Formula & System & Method & Remark & Result \\
\hline
substrate-free Hf₀.₅Zr₀.₅O₂ film 6 cation layers thick, cut parallel to the (001) plane of the tetragonal P42/nmc crystal & Miller indices referred to a 3.6 × 3.6 × 5.2 Å cell, alternating Hf and Zr planes, clean surface & r2SCAN on r2SCAN+rVV10 geometries & not checked against measurements & surface energy σ (mean of both faces) 1.4 J/m2; energy above the bulk monoclinic (P21/c) polymorph 494.1 meV per cation; total energy of the corresponding bulk phase relative to the bulk m-phase (P21/c) 113.7 meV per cation; absolute value of the vacuum-level discontinuity across the film 0.00 eV \\
a free-standing (010) film of 6 cation layers cut from polar orthorhombic (Pca21) HfO2 & polar axis c, with 3 H2O taken up on each face per 26 Å² cell & LDA on r2SCAN+rVV10 geometries & the same calculation in r2SCAN+rVV10 missed its lab check & surface energy σ (mean of both faces, relative to the crystal and free H2O at 0 K) -1.1 J/m2; reaction energy per H₂O taken up by the bare film (negative if exothermic) -1.753 eV \\